Computed values

Au7 Fe1 (Fm-3m, #225)
functional: EAM (force field)
remark: not the ground state
longitudinal sound velocity vl (polycrystalline): 3.533 km s⁻¹
isotropic aggregate VS: 1.452 km s⁻¹
ΘD (elastic): 193.3 K

Cs1 Mg1 Na1 O2 (C2/c, #15)
functional: r²SCAN+D3(BJ)-ATM
formation energy per atom: -2.0 eV/atom

As4 Pd1 Sr3 (Immm, #71)
functional: MACE-MPA-0 (machine-learned potential)
formation energy per atom: -0.9 eV/atom

Al1 Ca1 O1 P1 (P6_3mc, #186)
functional: PBEsol
second-order elastic constant C13: 49.61 GPa
second-order elastic constant C33: 119.8 GPa
second-order elastic constant C44: 47.33 GPa
polycrystalline Poisson's ratio ν (Hill average): 0.255
longitudinal sound velocity vl (polycrystalline): 7.253 km s⁻¹
isotropic aggregate VS: 4.157 km s⁻¹